First-principles data

With r2SCAN+rVV10, we obtain for Zr-doped 2H-MoSe₂ (P63/mmc) with 4.17% of Mo sites substituted (6.7×10²⁰ cm⁻³) (bulk layered host, neutral dopant superlattice, pristine r2SCAN+rVV10 lattice constants, dopant site symmetry -6m2) (remark: not checked against measurements) an average Zr nearest-neighbor distance of 2.632 angstrom, a displacement Δr of Zr relative to the host lattice site of 0.00 angstrom and an avg. NN bond length of the replaced host atom (undoped) of 2.530 angstrom.